Computed values

As14In2Te19 (space group P1, triclinic), middle pair / PET-MAD-S 1.6+D3(BJ) (machine-learned potential) / defect–defect interaction energy (negative if attractive) -0.287 eV
HfZr7S4 (space group P-3m1, trigonal), middle pair / r²SCAN-L (remark: doubtful: it includes the strain energy of another functional's geometry) / defect–defect interaction energy (negative if attractive) -0.005 eV